## zinc-blende HgSe (F-43m), (110) surface, 11.1 Å film
HSE06+D3(BJ) results
ionization potential: 5.82 eV
experiment: HgSe (F-43m): ionisation energy = 5.8 eV (photoelectric threshold)

## Mn3Co3Pt2 (P4mm)
GGA-PBEsol results
remark: not the ground state
density of states within about 0.4 eV of the Fermi level: 1.115 states/eV per atom
spin polarisation near the Fermi level: -29.14 %
largest spin moment on one atom: 3.464 μB